When monoclinic In2Sc3Te6 (space group C2/m) is calculated with HSE06 hybrid DFT (remark: doubtful: it includes the strain energy of another functional's geometry), the formation enthalpy is -1.08 eV/atom.

When monoclinic Zr3SSe3Te2 (space group Cm) is calculated with r2SCAN+D3(BJ), the formation enthalpy is -1.45 eV/atom.

We ran DFT-LDA on orthorhombic LaPSe (space group Pnma) (remark: doubtful: it includes the strain energy of another functional's geometry) and found that its formation enthalpy is -1.52 eV/atom.

When rhombohedral AuNi3Sb8 (space group R-3) is calculated with BEEF-vdW (remark: doubtful: it includes the strain energy of another functional's geometry), the formation enthalpy is -0.10 eV/atom.

We ran r2SCAN meta-GGA on hexagonal InTi6Sb2 (space group P-62m) and found that its formation enthalpy is -0.35 eV/atom.

When monoclinic WTa4C5 (space group C2/m) is calculated with vdW-DF3-opt2 (remark: doubtful: it includes the strain energy of another functional's geometry), the formation enthalpy is -0.52 eV/atom.

When trigonal Ni5Co3Ru2 (space group P3m1) is calculated with DFT (PBEsol), the formation enthalpy is 0.10 eV/atom.

We ran PET-OMAD-S (machine-learned potential) on hexagonal Au5Sc (space group P-62m) and found that its formation enthalpy is -0.44 eV/atom.

When orthorhombic Ta2O5 (space group Pbam) is calculated with BLYP, the formation enthalpy is -3.04 eV/atom. As measured, Ta2O5 (phase not stated) has a formation enthalpy of -2089.2 kJ/mol.

When rhombohedral Al4GaN2As3 (space group R3m) is calculated with DFT (PBEsol), the formation enthalpy is -0.34 eV/atom.

When tetragonal AlAu5Mg4 (space group P4/mmm) is calculated with r2SCAN meta-GGA, the formation enthalpy is -0.55 eV/atom.

We ran r2SCAN meta-GGA on a sheet of Sb6S4Te5 (space group C2/m) (1 layer) (remark: doubtful: it includes the strain energy of another functional's geometry) and found that its formation enthalpy is -0.12 eV/atom.

When orthorhombic Pt2LaGe (space group Cmcm) is calculated with r2SCAN meta-GGA, the formation enthalpy is -1.09 eV/atom.

When orthorhombic InCu2Pt3 (space group Cmmm) is calculated with BEEF-vdW (remark: doubtful: it includes the strain energy of another functional's geometry), the formation enthalpy is -0.26 eV/atom.

When scheelite-type CaMoO4 (space group I41/a) is calculated with AM05 (remark: doubtful: it includes the strain energy of another functional's geometry), the formation enthalpy is -2.51 eV/atom. As measured, it has a formation enthalpy of -1541.4 kJ/mol (single crystal, 298 K).

When Al3Ga3P5As (space group P1) is calculated with HSE06 hybrid DFT, the formation enthalpy is -0.61 eV/atom.

We ran PET-MAD-S 1.6+D3(BJ) (machine-learned potential) on monoclinic W4S6TeSe (space group Pm) and found that its formation enthalpy is -0.82 eV/atom.

We ran DFT (PBEsol) on tetragonal Pd4HfMg3 (space group P4/mmm) and found that its formation enthalpy is -0.70 eV/atom.

When orthorhombic ordered Mg0.5Zn0.5Se (space group Pmc21) is calculated with MS0 (remark: doubtful: it includes the strain energy of another functional's geometry), the formation enthalpy is -1.03 eV/atom.

When chalcopyrite-type ZnGeP2 is calculated with AM05 (remark: doubtful: it includes the strain energy of another functional's geometry), the formation enthalpy is -0.21 eV/atom. Experimentally, ZnGeP2 (I-42d) has a formation enthalpy of -96.7 kJ/mol.

We ran r2SCAN meta-GGA on orthorhombic CuLaS2 (space group Pnma) and found that its formation enthalpy is -1.65 eV/atom.

When monoclinic InAlGa6Se4S4 (space group Cm) is calculated with PET-MAD-S 1.6+D3(BJ) (machine-learned potential), the formation enthalpy is -0.78 eV/atom.

When orthorhombic LiNa3K8P4 (space group Imm2) is calculated with PET-OMat-S+D3(BJ) (machine-learned potential), the formation enthalpy is -0.34 eV/atom.

We ran r2SCAN meta-GGA on Mg2LaPd2 (space group I4/mmm) and found that its formation enthalpy is -0.67 eV/atom.